{"compound": "InGaZnO₄ (amorphous, low density, 5.24 g/cm³)", "system": "O atom (bonded to 2 Ga and 1 Zn at 1.84 to 2.01 Å), melt-quench model no. 8, without defects", "method": "HSE06 on r2SCAN geometries", "remark": "such values missed their lab check; a learned potential made the glass", "quadrupole coupling C_Q of ¹⁷O [MHz]": -5.20}